[r²SCAN] KHgS3C3N3 (P2_1/m, monoclinic): pressure derivative of the band gap = -85.0 meV/GPa, computed volume deformation potential of the band gap a_V = 1.06 eV, computed direct-gap volume deformation potential a_V = 0.91 eV, bulk modulus −V(∂P/∂V) = 12.5 GPa
[r2SCAN+rVV10] Ca3GeSe4 (Pmm2, orthorhombic): pressure derivative of the band gap = -37.0 meV/GPa, computed volume deformation potential of the band gap a_V = 1.91 eV, computed direct-gap volume deformation potential a_V = 1.88 eV, bulk modulus −V(∂P/∂V) = 51.7 GPa
[r²SCAN] tin niobium oxide SnNb2O6 (C2/c, monoclinic): pressure derivative of the band gap = -26.1 meV/GPa, computed volume deformation potential of the band gap a_V = 2.79 eV, computed direct-gap volume deformation potential a_V = 3.08 eV, bulk modulus −V(∂P/∂V) = 107 GPa
[r²SCAN] NaCuF3 (P21/c): pressure derivative of the band gap = -21.0 meV/GPa, computed volume deformation potential of the band gap a_V = 1.30 eV, computed direct-gap volume deformation potential a_V = 1.33 eV, slope of ln(magnetic moment) vs. ln(volume) = 0.08, bulk modulus −V(∂P/∂V) = 61.7 GPa